Calculated properties

When Co2AgPd (space group No. 10) is calculated with DFT-LDA (remark: doubtful: it includes the strain energy of another functional's geometry), the ΔE_mix vs. R-3m CoAg and R-3m CoPd is 19.32 meV per atom.